First-principles data

PaReAl2 (space group P21/m, No. 11) by r²SCAN → mean Bader basin volume (Pa) 21.8 Å³, mean Bader basin volume (Re) 31.3 Å³, mean Bader basin volume (Al) 10.9 Å³
Sc(SH)S (space group Cmc21) by r2SCAN+rVV10 → mean Bader basin volume (Sc) 10.1 Å³, mean Bader basin volume (H) 6.9 Å³, mean Bader basin volume (S) 30.3 Å³
FeNi2Pt9 (space group P4/mmm) by r²SCAN → mean Bader basin volume (Fe) 9.3 Å³, mean Bader basin volume (Ni) 10.0 Å³, mean Bader basin volume (Pt) 16.0 Å³
Ca5Pd4In (space group P4/mmm, No. 123) by r²SCAN → mean Bader basin volume (Ca) 13.9 Å³, mean Bader basin volume (Pd) 30.3 Å³, mean Bader basin volume (In) 37.1 Å³
Rh5IrGa6 (space group Immm) by r²SCAN → mean Bader basin volume (Rh) 16.2 Å³, mean Bader basin volume (Ir) 18.5 Å³, mean Bader basin volume (Ga) 10.6 Å³
Ba3SrTe2O9 (space group P-3m1, No. 164) by r²SCAN → mean Bader basin volume (Ba) 24.3 Å³, mean Bader basin volume (Sr) 14.9 Å³, mean Bader basin volume (Te) 10.9 Å³, mean Bader basin volume (O) 14.6 Å³
Y3Rh2In4 (space group P-6) by r²SCAN → mean Bader basin volume (Y) 16.3 Å³, mean Bader basin volume (Rh) 25.0 Å³, mean Bader basin volume (In) 25.7 Å³
ScNi6Zn6 (space group Immm, No. 71) by r²SCAN → mean Bader basin volume (Sc) 11.1 Å³, mean Bader basin volume (Ni) 12.7 Å³, mean Bader basin volume (Zn) 13.1 Å³
La4PtSn3 (space group Pmm2, No. 25) by r²SCAN → mean Bader basin volume (La) 25.6 Å³, mean Bader basin volume (Pt) 34.1 Å³, mean Bader basin volume (Sn) 36.4 Å³
Sc3IrPd2 (space group Cmmm, No. 65) by r²SCAN → mean Bader basin volume (Sc) 10.4 Å³, mean Bader basin volume (Ir) 26.2 Å³, mean Bader basin volume (Pd) 23.6 Å³
Ag2SnTe3 (space group Cmc21) by r2SCAN+rVV10 → mean Bader basin volume (Ag) 25.4 Å³, mean Bader basin volume (Sn) 26.6 Å³, mean Bader basin volume (Te) 40.1 Å³
Rb2Pm2NpS6 (space group C2/m, No. 12) by r2SCAN+rVV10 → mean Bader basin volume (Rb) 28.8 Å³, mean Bader basin volume (Pm) 18.6 Å³, mean Bader basin volume (Np) 19.2 Å³, mean Bader basin volume (S) 34.4 Å³
Ca2Zn2GeSi (space group P-6m2) by r²SCAN → mean Bader basin volume (Ca) 14.3 Å³, mean Bader basin volume (Zn) 19.6 Å³, mean Bader basin volume (Ge) 30.3 Å³, mean Bader basin volume (Si) 29.7 Å³
MnTi4N5 (space group I4/mmm, No. 139) by r²SCAN → mean Bader basin volume (Mn) 8.1 Å³, mean Bader basin volume (Ti) 7.6 Å³, mean Bader basin volume (N) 11.2 Å³
BaPt2Zn4 (space group P42/mnm) by r²SCAN → mean Bader basin volume (Ba) 23.1 Å³, mean Bader basin volume (Pt) 24.5 Å³, mean Bader basin volume (Zn) 14.3 Å³
PrAl3Br12 (space group P3121, No. 152) by r2SCAN+rVV10 → mean Bader basin volume (Pr) 19.8 Å³, mean Bader basin volume (Al) 5.3 Å³, mean Bader basin volume (Br) 41.1 Å³
MnAl2 (space group Fd-3m) by r²SCAN → mean Bader basin volume (Mn) 19.5 Å³, mean Bader basin volume (Al) 12.4 Å³
Pd12Zn3As (space group P4/mmm) by r²SCAN → mean Bader basin volume (Pd) 15.5 Å³, mean Bader basin volume (Zn) 11.2 Å³, mean Bader basin volume (As) 15.1 Å³
TiAgB (space group R3m) by r²SCAN → mean Bader basin volume (Ti) 10.4 Å³, mean Bader basin volume (Ag) 20.1 Å³, mean Bader basin volume (B) 8.9 Å³
MnFe4Si3 (space group Amm2) by r²SCAN → mean Bader basin volume (Mn) 11.1 Å³, mean Bader basin volume (Fe) 11.1 Å³, mean Bader basin volume (Si) 12.5 Å³
ZnAu2(SO4)4 (space group Fdd2, No. 43) by r²SCAN → mean Bader basin volume (Zn) 8.6 Å³, mean Bader basin volume (Au) 19.2 Å³, mean Bader basin volume (S) 3.6 Å³, mean Bader basin volume (O) 15.0 Å³
Ba3Rh2IrO9 (space group R-3m, No. 166) by r²SCAN → mean Bader basin volume (Ba) 22.3 Å³, mean Bader basin volume (Rh) 10.5 Å³, mean Bader basin volume (Ir) 11.3 Å³, mean Bader basin volume (O) 12.2 Å³
YZrRu2 (space group P4/mmm, No. 123) by r²SCAN → mean Bader basin volume (Y) 14.2 Å³, mean Bader basin volume (Zr) 13.2 Å³, mean Bader basin volume (Ru) 23.1 Å³
CaC8O4F4·4H2O (space group P21/m) by r2SCAN+rVV10 → mean Bader basin volume (Ca) 11.4 Å³, mean Bader basin volume (H) 1.8 Å³, mean Bader basin volume (C) 7.3 Å³, mean Bader basin volume (O) 15.1 Å³, mean Bader basin volume (F) 15.2 Å³
Ga2SnF8 (space group P-3m1, No. 164) by r²SCAN → mean Bader basin volume (Ga) 7.8 Å³, mean Bader basin volume (Sn) 19.5 Å³, mean Bader basin volume (F) 15.3 Å³
CH7N9 (space group P21/c, No. 14) by r2SCAN+rVV10 → mean Bader basin volume (C) 4.1 Å³, mean Bader basin volume (H) 3.1 Å³, mean Bader basin volume (N) 13.9 Å³
NbV5Ga6 (space group P2/m, No. 10) by r²SCAN → mean Bader basin volume (Nb) 15.9 Å³, mean Bader basin volume (V) 12.0 Å³, mean Bader basin volume (Ga) 16.8 Å³
CaRh2Ga (space group P63/mmc, No. 194) by r²SCAN → mean Bader basin volume (Ca) 13.2 Å³, mean Bader basin volume (Rh) 21.1 Å³, mean Bader basin volume (Ga) 14.0 Å³
Rh4PdPt3 (space group C2/m, No. 12) by r²SCAN → mean Bader basin volume (Rh) 13.7 Å³, mean Bader basin volume (Pd) 13.8 Å³, mean Bader basin volume (Pt) 15.7 Å³
Cu2PdTe4 (space group Imma, No. 74) by r²SCAN → mean Bader basin volume (Cu) 15.0 Å³, mean Bader basin volume (Pd) 17.9 Å³, mean Bader basin volume (Te) 30.7 Å³
Cu3Au-type Pt3In by r²SCAN → mean Bader basin volume (Pt) 17.3 Å³, mean Bader basin volume (In) 12.7 Å³
CsNa2Cu3P2 (space group R-3m, No. 166) by r²SCAN → mean Bader basin volume (Cs) 39.4 Å³, mean Bader basin volume (Na) 10.4 Å³, mean Bader basin volume (Cu) 17.7 Å³, mean Bader basin volume (P) 34.2 Å³